Computed values

[RPBE//rev-vdW-DF2] reaction Ru(Me-amd)2(CO)2* → Ru(Me-amd)2(CO)* + CO* on Ru(10-15) precovered with 5.9 CO per nm², 1.69 nm² cell, Me-amd: N,N'-dimethylacetamidinate (remark: the saddle has no imaginary mode on a rigid slab): transition-state destabilisation relative to the clean surface, both energies referenced to the gas (positive = less stable) = 2.41 eV